We ran r²SCAN + transition-state theory on H_i in a-In-Ga-Zn-O (In:Ga:Zn = 2:3:1) (174-atom sample no. 3) (remark: a learned potential made the glass; not checked against measurements) and found that its DH/DD at 100 °C is 4.1, its DH/DD at 200 °C is 2.7, its DH/DD at 300 °C is 2.1 and its DH/DD at 400 °C is 1.9.